DFT results

Compound  Space group  System  Functional  Remark  Valence band maximum below the vacuum level [eV]
Bi2STeI2  -  Br substituting for I (site 2 of 2) in a sheet, 1 in 12  SCAN  doubtful  6.4
InAsF6(11-20) surface  R-3, no. 148  15.2 Å slab  HISS+SOC  -  8.5